Calculated properties

We ran rev-vdW-DF2 on the solid [V(acac)3] complex (molecular crystal, space group P21/c) (remark: this method missed its lab check on differences between like compounds; probably too high, as the crystal has no thermal expansion or disorder; the crystal's vibrations may need more k-points) and found that its sublimation entropy at 298 K and 1 bar is 273 J/(mol K). We ran rev-vdW-DF2 on solid Li2(diglyme)(hfac)2(H2O) (molecular crystal, space group P-1, 2 formula units per primitive cell, an ordered model of a disordered crystal) (remark: this method missed its lab check on differences between like compounds; probably too high, as the crystal has no thermal expansion or disorder; a very soft mode may overstate the entropy and pressure) and found that its sublimation entropy at 298 K and 1 bar is 307 J/(mol K).